Simulation summary

HSE06 run on Ti2InGa in P4/mmm, neutral O interstitial, 32-atom cell, from the pure elements (remark: doubtful: it includes the strain energy of another functional's geometry) finished: defect formation energy = -2.73 eV
PBEsol run on VW₂CN₂ in P6̄m2, neutral N_C defect, 24-atom cell, chemical potentials of the pure elements finished: defect formation energy = 0.02 eV